Simulation summary

* gaseous TeF3⁺, singlet, cation of: tellurium trifluoride: ωB97X-D3(BJ) center-to-ligand Te-F separation 1.812 angstrom, F–Te–F interatomic angle 95 °
* gaseous TeF: PBE0-D3(BJ) (remark: spin-orbit coupling is treated only roughly) d(Te-F), centre to ligand 1.904 angstrom, IAO atomic charge at the Te center 0.54 e, Bader charge of the central Te atom 0.66 e